Calculated properties

Compound	Space group	Case	Method	IP [eV]
CrNbTe5	P2_1/m	(010) surface, 5.7 Å film	HSE06	4.69